Computed values

Q: What does r²SCAN+rVV10 give for MgZn2Cl6 (Ibam)?
A: The ⟨V_Bader⟩(Mg) is 6.1 Å^3, the ⟨V_Bader⟩(Zn) is 12.3 Å^3 and the ⟨V_Bader⟩(Cl) is 33.7 Å^3.

Task: estimate the r²SCAN+U result for MgCrSi2O6 (C2/c).
Answer: hole effective mass at 4 degrees from the crystallographic c direction 30 m₀

Q: What does r²SCAN+rVV10 give for C5H6ClCrNO3 (Cc)?
A: The average electron effective mass is 32.00 m₀.

Task: estimate the DFT (r2SCAN) result for Y2CuSn3 (Fmmm).
Answer: ε2^inter(3 eV) 15 and ε2^inter(5 eV) 7.7